When Lu on Hf's site next to Sc on Hf's site in monoclinic HfO2 in P21/c (charge -1, spin 1/2, about C1 symmetry, nucleus: O with 2 Hf at 2.03 to 2.12 Å and 1 Sc at 2.06 Å, 2.73 Å from the atom with the most spin) is calculated with hybrid DFT (HSE06) (remark: this charge is never the stable one), the p-orbital spin population in the atom's PAW sphere is 0.050 electrons.
When the reaction Zr(acac)2* + F* + Sn(acac)2(g) → Zr(acac)3* + SnF(acac)(g) at a top Zr atom (originally bonded to 6 F; already out on the surface, 6.4 Å from its lattice site) on surface-fluorinated monoclinic ZrO2(-111) (F coverage: 18.0 atoms/nm²) (in a rebuilt form of the surface, 1.33 nm² cell) is calculated with HSE06-D3(BJ)//r2SCAN+rVV10 (remark: not checked against measurements; crowded by its periodic images; the surface has many rebuilt forms, and lower ones may exist; the surface is metastable, as it has a lower form), the reaction energy of ligand uptake is -0.30 eV.